First-principles data

Task: estimate the r2SCAN-D4//ωB97X-D3(BJ) result for the gas-phase dissociative electron attachment e⁻ + BH3(SMe2) → BH2(SMe2) + H⁻ (remark: not checked against measurements).
Answer: thermochemical threshold at 0 K 3.10 eV

Q: What does PBE0-D3(BJ)//ωB97X-D3(BJ) give for the gas-phase reaction e + Al(OH2) → Al⁺ + H2O + 2e (remark: not checked against measurements; a structure keeps a stray imaginary mode; the neutral has a lower form)?
A: The thermochemical threshold at 0 K is 6.46 eV.

Task: estimate the PBE0-D3(BJ)//ωB97X-D3(BJ) result for YBr⁺ formation from gas-phase YOBr (e⁻ + YOBr → YBr⁺ + O + 2e⁻) (remark: not checked against measurements).
Answer: thermochemical threshold at 0 K 13.07 eV

Task: estimate the B2GP-PLYP-D3(BJ)//ωB97X-D3(BJ) result for the dissociative attachment process e + GeClI → Cl + GeI⁻ in the gas phase (remark: not checked against measurements).
Answer: thermochemical threshold at 0 K 2.48 eV

Task: estimate the CCSD(T)//ωB97X-D3(BJ) result for the gas-phase ion-pair formation e⁻ + ZnEt(SH) → ZnEt⁺ + SH⁻ + e⁻ (remark: not checked against measurements).
Answer: thermochemical threshold at 0 K 8.43 eV

Task: estimate the ωB97M-V//ωB97X-D3(BJ) result for the reaction La(NH2)(g) + e⁻ → La(g) + NH2⁺(g) + 2e⁻ (remark: not checked against measurements; an atom's spin-orbit lowering may be too small).
Answer: thermochemical threshold at 0 K 15.18 eV

Task: estimate the CCSD(T)//ωB97X-D3(BJ) result for dissociative ionization of gaseous BH by electron impact to give B + H⁺ + 2 e⁻ (remark: not checked against measurements).
Answer: thermochemical threshold at 0 K 17.10 eV

Task: estimate the CCSD(T)//ωB97X-D3(BJ) result for the reaction C(OH)2(g) + e⁻ → C(OH)⁺(g) + OH⁻(g) + e⁻ (remark: not checked against measurements).
Answer: thermochemical threshold at 0 K 10.80 eV

Q: What does CCSD(T)//ωB97X-D3(BJ) give for the gas-phase ion-pair formation e⁻ + AlH(NH2) → AlH⁺ + NH2⁻ + e⁻ (remark: not checked against measurements)?
A: The thermochemical threshold at 0 K is 10.62 eV.

Q: What does PBE0-D3(BJ)//ωB97X-D3(BJ) give for the gas-phase dissociative electron attachment e⁻ + NbO(OH)3 → Nb(OH)3 + O⁻ (remark: not checked against measurements; a ground state's spin is unsure)?
A: The thermochemical threshold at 0 K is 6.49 eV.

Q: What does r2SCAN-D4//ωB97X-D3(BJ) give for the gas-phase dissociative ionization e⁻ + SiF(NMe2) → Si(NMe2)⁺ + F + 2 e⁻ (remark: not checked against measurements)?
A: The thermochemical threshold at 0 K is 12.80 eV.

Task: estimate the B2GP-PLYP-D3(BJ)//ωB97X-D3(BJ) result for the gas-phase dissociative electron attachment e⁻ + GaH2(OEt) → GaH(OEt) + H⁻ (remark: not checked against measurements).
Answer: thermochemical threshold at 0 K 2.79 eV

Task: estimate the ωB97M-V//ωB97X-D3(BJ) result for the gas-phase dissociative electron attachment e⁻ + TiCl2Br2 → TiClBr2 + Cl⁻ (remark: not checked against measurements; unsure, as CCSD(T) disagrees).
Answer: thermochemical threshold at 0 K 0.02 eV

Task: estimate the CCSD(T)//ωB97X-D3(BJ) result for the gas-phase dissociative ionization e⁻ + SiH3CH2SiH2Me → SiH2Me + CH2SiH3⁺ (rearranged) + 2 e⁻ (parent molecule: 1,3-disilabutane) (remark: not checked against measurements).
Answer: thermochemical threshold at 0 K 10.78 eV

Q: What does r2SCAN-D4//ωB97X-D3(BJ) give for the gas-phase dissociative electron attachment e⁻ + SiMeCl2 → SiMeCl + Cl⁻ (remark: not checked against measurements)?
A: The thermochemical threshold at 0 K is 0.11 eV.

Task: estimate the B2GP-PLYP-D3(BJ)//ωB97X-D3(BJ) result for the gas-phase ion-pair formation e⁻ + AlH2(iBu) → AlH(iBu)⁺ + H⁻ + e⁻ (remark: not checked against measurements).
Answer: thermochemical threshold at 0 K 9.13 eV

Q: What does ωB97M-V//ωB97X-D3(BJ) give for the gas-phase dissociative ionization e⁻ + Ir(hfac)(C2H4)2 → Ir(hfac)(C2H4) + C2H4⁺ + 2 e⁻ (hfac: hexafluoroacetylacetonato) (remark: not checked against measurements)?
A: The thermochemical threshold at 0 K is 12.55 eV.

Q: What does ωB97M-V//ωB97X-D3(BJ) give for dissociative electron capture by gaseous SiFClI2 to give SiFI2 + Cl⁻ (remark: not checked against measurements)?
A: The thermochemical threshold at 0 K is 1.01 eV.

Task: estimate the ωB97M-V//ωB97X-D3(BJ) result for the gas-phase dissociative ionization e⁻ + InMe(NCO) → In(NCO) + CH3⁺ + 2 e⁻ (remark: not checked against measurements).
Answer: thermochemical threshold at 0 K 10.39 eV

Task: estimate the B2GP-PLYP-D3(BJ)//ωB97X-D3(BJ) result for the gas-phase dissociative electron attachment e⁻ + NbF5(CO) → NbF5⁻ + CO (remark: not checked against measurements).
Answer: thermochemical threshold at 0 K -1.49 eV

Task: estimate the ωB97M-V//ωB97X-D3(BJ) result for the gas-phase electron-impact dissociative ionization ScF2 + e⁻ → F⁺ + ScF + 2e⁻ (remark: not checked against measurements; spin-contaminated).
Answer: thermochemical threshold at 0 K 23.80 eV

Task: estimate the PBE0-D3(BJ)//ωB97X-D3(BJ) result for the SH⁺ + La(SH)2 + 2e⁻ fragmentation channel of gas-phase La(SH)3 under electron impact (remark: not checked against measurements).
Answer: thermochemical threshold at 0 K 14.36 eV

Q: What does r2SCAN-D4//ωB97X-D3(BJ) give for the gas-phase ionizing electron–C2H5F collision yielding H + CH2FCH2⁺ + 2e with the ion in a rearranged structure (parent molecule: fluoroethane)?
A: The thermochemical threshold at 0 K is 11.90 eV.

Task: estimate the CCSD(T)//ωB97X-D3(BJ) result for the gas-phase dissociative ionization e⁻ + InMeI → InMe + I⁺ + 2 e⁻ (remark: not checked against measurements).
Answer: thermochemical threshold at 0 K 11.81 eV

Task: estimate the CCSD(T)//ωB97X-D3(BJ) result for the gas-phase ion-pair formation e⁻ + HNEtMe → CH3NHCHCH3⁺ + H⁻ + e⁻ (parent molecule: ethylmethylamine) (remark: not checked against measurements).
Answer: thermochemical threshold at 0 K 8.45 eV

Task: estimate the PBE0-D3(BJ)//ωB97X-D3(BJ) result for the dissociative attachment process e + CHFCl2 → Cl + CHFCl⁻ in the gas phase (remark: not checked against measurements).
Answer: thermochemical threshold at 0 K 2.43 eV

Q: What does PBE0-D3(BJ)//ωB97X-D3(BJ) give for the gas-phase ion-pair formation e⁻ + ZrCpH → ZrCp⁺ + H⁻ + e⁻ (remark: not checked against measurements)?
A: The thermochemical threshold at 0 K is 7.89 eV.

Task: estimate the r2SCAN-D4//ωB97X-D3(BJ) result for electron attachment to an isolated MoO2(NH2)2 molecule with dissociation into neutral MoO2(NH2) and the NH2⁻ anion (remark: not checked against measurements).
Answer: thermochemical threshold at 0 K 3.22 eV

Task: estimate the r2SCAN-D4//ωB97X-D3(BJ) result for the reaction CdH2(g) + e⁻ → CdH⁺(g) + H⁻(g) + e⁻ (remark: not checked against measurements).
Answer: thermochemical threshold at 0 K 10.01 eV

Q: What does CCSD(T)//ωB97X-D3(BJ) give for the gas-phase dissociative ionization e⁻ + TiF2(OH) → TiF2⁺ + OH + 2 e⁻ (remark: not checked against measurements)?
A: The thermochemical threshold at 0 K is 13.23 eV.

Task: estimate the B2GP-PLYP-D3(BJ)//ωB97X-D3(BJ) result for dissociative ionization of gaseous RuCl by electron impact to give Ru + Cl⁺ + 2 e⁻ (remark: not checked against measurements; includes a large, rough spin-orbit shift; an atom's spin-orbit lowering may be too small).
Answer: thermochemical threshold at 0 K 16.56 eV

Q: What does CCSD(T)//ωB97X-D3(BJ) give for the gas-phase dissociative electron attachment e⁻ + C2F5Br → CF3CFBr + F⁻ (parent molecule: bromopentafluoroethane) (remark: not checked against measurements)?
A: The thermochemical threshold at 0 K is 1.60 eV.